Computed values

low-density a-InGaZnO4 model with ρ = 5.53 g·cm⁻³, In atom (neighbours O at 2.06, 2.08, 2.18 and 2.25 Å; nearest metal In at 3.05 Å; 1.88 Å from the defect) at an O vacancy (charge +1; the missing O was bonded to 2 In and 1 Ga; nearest metals In at 1.9 Å, In at 2.2 Å, Ga at 2.9 Å, Ga at 3.2 Å and Zn at 3.2 Å) by DFT (r2SCAN) (remark: a learned potential made the glass; this form is never the stable one in HSE06) → local s spin magnetization inside the PAW sphere 0.053 electrons, p spin population ρ_p inside the atom's PAW sphere 0.061 electrons, d contribution to the atomic spin moment inside the PAW sphere 0.012 electrons